First-principles data

scalar-relativistic LDA predicts that an isolated pair of neutral Si and Ge atoms (lowest electronic state found, relative to the separate atoms) (remark: not checked against measurements) has a pair interaction energy at an interatomic distance of 0.2 Å of 8511.7 eV, a pair interaction energy at an interatomic distance of 0.25 Å of 5325.5 eV, a pair interaction energy at an interatomic distance of 0.3 Å of 3470.1 eV, a pair interaction energy at an interatomic distance of 0.35 Å of 2337.1 eV, a pair interaction energy at an interatomic distance of 0.4 Å of 1633.2 eV and a pair interaction energy at an interatomic distance of 0.45 Å of 1182.4 eV. r2SCAN meta-GGA gives interstitial Mn (Mnᵢ) diffusion in ZrN (Fm3̄m, No. 225) (remark: not checked against measurements) an activation energy for migration in three dimensions of 0.36 eV and a formation energy of the highest transition state for Mn migration, referenced to bulk Mn of 7.51 eV. r²SCAN-D4/SMD//B3LYP-D4 with no outer waters predicts that the ligand exchange [Fe(H₂O)₆]²⁺ + C₂H₄NO₂⁻ ⇄ [Fe(C₂H₄NO₂)(H₂O)₄]⁺ + 2 H₂O in aqueous medium (ligand, in any protonation state: glycinate) (remark: the same calculation in ωB97M-V/SMD missed its lab check; the method's mean absolute error on like measurements is 8.8 log units) has a base-10 logarithm of the binding constant K at 25 °C of 12.9. ωB97M-V//ωB97X-D3(BJ) gives the gas-phase dissociation HfMeCl⁻ → HfMe⁻ + Cl (remark: not checked against measurements) a ΔE_diss(0 K) of 6.00 eV. rev-vdW-DF2//r²SCAN+rVV10 predicts that tricarbonyl(2,3-dimethylbutadiene)ruthenium adsorbed on a full inhibitor layer of butylphosphonic acid (bound by BuPO3H2 + OH* → PC4H10O3* + H2O; 3.4 per nm²) on amorphous SiO₂ with 4.1×10¹⁴ OH/cm² (cell footprint 1.45 nm²) (remark: not checked against measurements; one patch of a glass that a learned potential made; the slab has a lower form) has a molecular E_ads, negative for exothermic adsorption of -0.68 eV. HSE06 on r²SCAN geometries predicts that a Zn atom (bonded to 4 O; to 5 O without the defect; 3.31 Å from the defect) at an O vacancy (charge +2; the missing O was bonded to 1 In, 1 Ga and 2 Zn; nearest metals Ga at 2.0 Å, Zn at 2.1 Å, Zn at 2.6 Å, In at 2.7 Å and Zn at 3.2 Å) in amorphous In-Ga-Zn oxide (In:Ga:Zn = 1:1:4) (remark: such values missed their lab check; a learned potential made the glass; includes a lasting rearrangement of the glass) has a C_Q (e²qQ/h) of ⁶⁷Zn of 30.6 MHz. DFT (PBEsol) gives Ge (Fd-3m) (in compression along [100], other stresses relaxed) a compressive Cauchy stress at a compressive strain of 12% of 7.26 GPa, a compressive Cauchy stress at a compressive strain of 14% of 7.47 GPa, a compressive Cauchy stress at a compressive strain of 16% of 7.49 GPa, a compressive Cauchy stress at a compressive strain of 18% of 7.38 GPa and a compressive Cauchy stress at a compressive strain of 20% of 7.01 GPa. rev-vdW-DF2//r²SCAN+rVV10 gives the reaction HBr(g) → HBr(surface, split or whole) on pristine InP(110) after adsorption of 0.7 HBr/nm² (simulation cell with a 1.47 nm² cross-section parallel to the surface) (remark: r2SCAN+rVV10 missed its lab check on metals) a coverage-averaged reaction energy, 0 → this coverage of -1.56 eV. r²SCAN + Boltzmann transport gives Si-terminated fluorite CoSi2(111) under a thin melt-quenched SiC layer (layer of 44 atoms per nm², mean of 2 samples, cut with its top layer 0.77 Å above the next (Co) layer, 147 Å² surface cell) (remark: this method missed its lab check on pure metals; a learned potential made the layer) a complement of the specularity parameter, 1 - p (0 for specular scattering) of 0.833 and a Δρ·d per surface, thick-film limit of 15.73 μΩ cm nm. harmonic transition-state theory on rev-vdW-DF2 predicts that CH₃O* → CH₃* + O* on the Si-terminated NbSi₂(101̄2) surface (remark: this method missed its lab check on barriers; the surface itself rearranges; a structure isn't fully relaxed) has a log10 of the backward rate constant in site⁻¹ s⁻¹ at 300 °C and unit coverages of -8.9. rev-vdW-DF2 gives BCl3 adsorbed on Mo(110), with half a layer of O in threefold hollows (2×1) (coverage 0.89 per nm², intact) (remark: not checked against measurements; at best metastable, as a reacted form is lower in r2SCAN+rVV10) a binding energy to the surface (negative if bound) of -0.42 eV. optB88-vdW//rev-vdW-DF2 predicts that the reaction Al(CH3CH(CH2)CH3)3* → Al(CH3CH(CH2)CH3)2* + CH3CH(CH2)CH3* on Al-terminated θ-CuAl2(001) precovered with 15.9 Al per nm² (1.83 nm² of surface per periodic cell) (remark: the same calculation in rev-vdW-DF2 missed its lab check on clean surfaces' barriers; the surface itself rearranges; no saddle was found on the path) has a maximum energy along the proposed reaction path, relative to the gas-phase reactant of -1.57 eV. RPBE//r²SCAN+rVV10 predicts that the reaction NH3(g) → N(surface) + 3/2 H2(g) on Al(111) surface carrying 10.9 adsorbed nitrogen atoms per nm², with no termination before adsorption (simulation cell with a 0.83 nm² cross-section parallel to the surface) (remark: r2SCAN+rVV10 missed its lab check; a rebuilt layer, which a real surface needn't reach) has a coverage-averaged reaction energy, 0 → this coverage of -0.49 eV. rev-vdW-DF2//r²SCAN+rVV10 predicts that the reaction CoCp(CO)2 → Co(C5H5)(CO)* + CO* (CoCp(CO)2 = dicarbonyl(cyclopentadienyl)cobalt) at a full inhibitor layer of (dimethylamino)trimethylsilane (bound by SiMe3(NMe2) → SiC5H14N* + ½ H2; 1.9 per nm²), less one molecule per cell, on clean Ru(0001) (cell footprint 1.57 nm²) (remark: not checked against measurements) has a ΔETS (vs. separated reactants) of -2.76 eV. CCSD(T) with measured sublimation enthalpies gives the reaction Rh(CH2CHCH2)(CO)2(g) + 1/4 N2H4(g) → Rh(s) + CH3CHCH2(g) + 2 CO(g) + 1/4 N2(g) a ΔHr at 298 K of -0.31 eV. r²SCAN on HSE06 geometries gives Si_Ga-v_Ga in GaN (charge -1, spin 1/2, about C1 symmetry, nucleus: Ga with 4 N at 1.92 to 1.96 Å, 1.92 Å from the atom with the most spin, the lower in isotropic coupling's size of 2 such) a ⁶⁹Ga nuclear quadrupole coupling eQV_zz/h of 14.0 MHz and a local spin population from Voronoi analysis of -0.007 electrons. rev-vdW-DF2 predicts that the (110) facet of RhAl, Al/Rh-terminated, with adsorbed NH₃ (1.01 nm² of surface per periodic cell) (remark: not checked against measurements) has a mean energy of adsorption per adsorbed species at 1.0 nm⁻² (more negative = stronger binding, zero = unbound) of -0.85 eV, a mean energy of adsorption per adsorbed species at 2.0 nm⁻² (more negative = stronger binding, zero = unbound) of -0.84 eV, a mean energy of adsorption per adsorbed species at 3.0 nm⁻² (more negative = stronger binding, zero = unbound) of -0.73 eV, a mean energy of adsorption per adsorbed species at 4.0 nm⁻² (more negative = stronger binding, zero = unbound) of -0.67 eV and a mean energy of adsorption per adsorbed species at 4.9 nm⁻² (more negative = stronger binding, zero = unbound) of -0.61 eV. binary-encounter-Bethe (BEB) theory on Hartree-Fock orbitals with an ωB97M-V threshold predicts that gaseous OsBr4 (name: osmium tetrabromide) (remark: not checked against measurements; Hartree-Fock's electronic state may differ from DFT's; a ground state's spin is unsure) has a 10 eV total electron ionisation (EI) cross-section of 0.352 Å², a 12 eV total electron ionisation (EI) cross-section of 1.11 Å², a 15 eV total electron ionisation (EI) cross-section of 3.70 Å², a 20 eV total electron ionisation (EI) cross-section of 8.85 Å², a 30 eV total electron ionisation (EI) cross-section of 15.0 Å² and a 50 eV total electron ionisation (EI) cross-section of 19.4 Å². HSE06 hybrid DFT gives the point defect Coᵢ in m-HfO₂ (M_tot = 1 μ_B at q = 0, M_tot = 0 μ_B at q = -1) a charge-state transition level (0/-1) referenced to the VBM of 5.13 eV and a charge-state transition level (0/-1) under the CBM of 0.59 eV. RPBE//rev-vdW-DF2 predicts that the reaction Al(CH₃)₃* + RuCl₄* → Al(CH₃)₃Cl* + RuCl₃* on the Al-terminated RuAl(100) surface (remark: close to its periodic image, so may depend on the cell's size; further bonds break past the saddle) has an activation barrier with respect to the separately adsorbed reactants of 0.98 eV. r²SCAN-D4//PBE0-D3(BJ) gives the gas-phase reaction Ru(EtCp)2 → Ru(cyclo[C(CH2)CHCHCHCH])(EtCp) + CH3 (remark: not checked against measurements) an enthalpy change for the reaction at 298 K of 297.1 kJ/mol. transition-state theory on HSE06-D3(BJ)//r²SCAN+rVV10 predicts that the reaction O-AlMe(OiPr)* + H2O → O-Al(OH)(OiPr)* + CH4 (co-reactant's ligand exchange; following O-H* + AlMe2(OiPr) → O-AlMe(OiPr)* + CH4; the grafted Al is bonded to two O of the surface) on a-InGaZnO₄ surface, OH coverage 6.9 nm⁻² (cell cross-section 1.16 nm² parallel to the surface) (remark: r2SCAN+rVV10 missed its lab check on barriers; one patch of a glass that a learned potential made) has a log10(k/s⁻¹) from the adsorbed state at 300 °C of 1.4 and a log10(k/s⁻¹) from the adsorbed state at 400 °C of 3.1. B2GP-PLYP-D3(BJ)//ωB97X-D3(BJ) predicts that ion-pair production in the gas phase (e + VCl₃(SH) → VCl₂(SH)⁺ + Cl⁻ + e) (remark: not checked against measurements; the double hybrid and the other functionals disagree; spin-contaminated) has a thermodynamic threshold (T = 0 K) of 9.30 eV. detailed balance with unit sticking on r²SCAN+rVV10//rev-vdW-DF2 gives cyclo[C(CH3)(SiH3)CHCHCHCH] adsorbed on Sc/Si-terminated ScSi(010) (axes c < a < b) (remark: the same calculation in rev-vdW-DF2 missed its lab check on binding energies; the program warned about an electronic state) a log10 k_des(200 °C) in s⁻¹ of -5.3, a log10 k_des(300 °C) in s⁻¹ of -1.2 and a log10 k_des(400 °C) in s⁻¹ of 1.7. rev-vdW-DF2 predicts that the band of the symmetric N-H stretch of NH2 bonded to Mo (one mode per cell) at the reacting site after the step N-MoCl4* + NH3 → N-MoCl3(NH2)* + HCl (earlier: MoCl5 binds at N-H and loses Cl as HCl; one surface proton had also moved) on (0001)-oriented β-Si₃N₄ with 6.0 NH₂ and 6.0 NH surface species per nm² (cell covering 1.5 square nanometres) (remark: such values missed their lab check in r2SCAN+rVV10; the product may have lower forms) has a harmonic normal-mode frequency of 3360 cm⁻¹. scalar-relativistic LDA gives the Ni–Te pair (neutral atoms, isolated) (lowest-energy electronic solution found, head-on encounter, energy as ECM) (remark: not checked against measurements) a minimum internuclear distance at a collision energy of 1 eV of 1.694 Å, a minimum internuclear distance at a collision energy of 3 eV of 1.639 Å, a minimum internuclear distance at a collision energy of 10 eV of 1.510 Å, a minimum internuclear distance at a collision energy of 30 eV of 1.328 Å, a minimum internuclear distance at a collision energy of 100 eV of 1.085 Å and a minimum internuclear distance at a collision energy of 300 eV of 0.863 Å. ωB97M-V/SMD//B3LYP-D4 gives Si–Si bond breaking by HF attack on SiH(SiH₃)₂-SiH₃ in water (cluster model for Si) (with 3 extra explicit water molecules and 1 M etchant, via an associative route other than the lowest route identified) (remark: this method missed its lab check) a Gibbs free energy barrier at 25 °C (largest rise from the reactants or any preceding minimum) of 119.9 kJ/mol. r²SCAN + Boltzmann transport with a constant relaxation time predicts that D019 LaAl₃ (r²SCAN geometry) (remark: this method missed its lab check on Hall coefficients for a constant mean free path; the mean Hall coefficient's sign depends on the scattering that is assumed; so anisotropic that a polycrystal's value can lie far from the mean) has an ordinary low-field Hall coefficient RH for B ∥ a at 295 K (negative for electrons) of 5.01 ×10⁻¹⁰ m³/C, a low-field ordinary Hall coefficient RH at 295 K for B ∥ c of 2.51 ×10⁻¹⁰ m³/C and an orientationally averaged weak-field ordinary Hall coefficient at 295 K of 4.18 ×10⁻¹⁰ m³/C. r²SCAN+rVV10 predicts that a Nb atom (bonded to 5 Cl, and to O of the surface) of intact adsorbed NbCl5 on a-Al₂O₃ with OH coverage of 7.2 nm⁻² (areal coverage of 0.90 per square nanometer) (remark: one small patch, and a learned potential made the glass; the surface is metastable, as it has a lower form) has a minimum Nb–Cl bond length of 2.28 Å, a largest bond length d(Nb–Cl) of 2.40 Å, a Nb(adsorbate)-O(surface) bond distance of 2.12 Å and a height relative to the topmost heavy atom of the surface before adsorption of 1.2 Å. ωB97M-V//ωB97X-D3(BJ) predicts that gaseous AuI (name: gold monoiodide) (remark: not checked against measurements; probably a little low, as the bonds to iodine come out too short) has a vertical electron affinity (VEA) of 1.85 eV and an anion vertical detachment energy of 2.09 eV. DFT (PBEsol) predicts that the band of the antisymmetric C-H stretch of CH3 bonded to Si (18 modes per cell) on CH₃-functionalized Si(111) surface with one group bonded to each top-layer Si (cell covering 1.2 square nanometres) has a mean harmonic wavenumber weighted by IR intensity of 3040 cm⁻¹. HSE06 on r²SCAN+rVV10 geometries gives HfO₂:(In,Nb) in the polar Pca2₁ phase, on 12.5% and 12.5% of cation sites respectively (σ = 0, Hf₂₄In₄Nb₄O₆₄ SQS (one configuration), homogeneous P reversal through Pbcm, O anions traversing the metal planes) (remark: not checked against measurements) a ferroelectric switching barrier of 172.7 meV per formula unit.